Computed values

YWN2 (space group P63/mmc) by r2SCAN meta-GGA → formation energy from the elements -0.94 eV per atom
ScIn31Te32S16 (space group Cm, #8) by HSEsol → formation energy from the elements -0.49 eV per atom
CeCu4Al2 (space group Pnma, #62) by r2SCAN meta-GGA → formation energy from the elements -0.33 eV per atom
As4Se2S (space group R-3m, #166) by r²SCAN+D4 → formation energy from the elements -0.07 eV per atom
Ti3NbC4 (space group Cmmm, #65) by r2SCAN meta-GGA → formation energy from the elements -0.92 eV per atom
Fe5Ni6Si (space group C2/m, #12) by r2SCAN meta-GGA → formation energy from the elements -0.17 eV per atom
ScFePd6 (space group P4/mmm, #123) by r2SCAN meta-GGA → formation energy from the elements -0.50 eV per atom
EuZnIn2Sn (space group I4mm) by r²SCAN+rVV10 → formation energy from the elements -0.40 eV per atom